Calculated properties

At the PBE+D3(BJ) level, AsPN2Cl4 (Cm) shows a mean distance d_avg of the 2 nearest atoms from the As site of 1.748 Å.